{"compound": "intermediate in the aqueous cleavage of the Hf-O bond of Hf(OH)3-OZr(OH)3 (a cluster model of doped or mixed HfO2) by F⁻", "system": "3 further explicit waters, etchant at 1 mol/L, a path on which the metal first binds the new group; at this point: with the bond whole and a new group other than water on the metal", "method": "ωB97M-V/SMD//B3LYP-D4", "Wiberg index of the scissile Hf–O bond to the leaving group": 0.47, "IAO atomic charge at the Hf centre [e]": 1.73, "net atomic charge of the leaving O from IAO population analysis [e]": -0.83, "Wiberg bond index of the newly formed Hf–F bond": 0.60}